We ran r2SCAN on HSE06 geometries on the fluorine–indium complex (F_N–In_Ga) in gallium mononitride (charge +1, spin 1/2, about Cs symmetry, nucleus: Ga with 4 N at 1.93 to 1.99 Å, 5.23 Å from the atom with the most spin) (remark: this charge is never the stable one; the isotropic part lacks core polarization; in a test radical the isotropic part was over 25% off the all-electron value) and found that its A_iso(⁶⁹Ga) is 27.7 MHz and its b(⁶⁹Ga) (axial hf term, A∥ = a + 2b) is 1.64 MHz.
When rhenium at the gallium position in beta-gallium sesquioxide (charge +1, spin 3/2, on the Ga site with 6 O at a mean 2.00 Å, about Cs symmetry, nucleus: Ga with 6 O at 1.91 to 2.14 Å, 3.15 Å from the atom with the most spin, mean of 2 alike) is calculated with DD-PBE0 on HSE06 geometries (remark: the isotropic part lacks core polarization), the A_iso(⁶⁹Ga) is 33.9 MHz and the b(⁶⁹Ga) (axial hf term, A∥ = a + 2b) is 1.08 MHz.
When gold at the gallium position in gallium monoarsenide (charge +1, spin 3/2, about C3v symmetry, nucleus: Ga with 4 As at 2.45 to 2.46 Å, 4.03 Å from the atom with the most spin, mean of 6 alike) is calculated with PBEsol on HSE06 geometries (remark: the ground state is unsure; not a gapped ground state in this method; the isotropic part lacks core polarization), the A_iso(⁶⁹Ga) is -2.87 MHz and the b(⁶⁹Ga) (axial hf term, A∥ = a + 2b) is 1.57 MHz.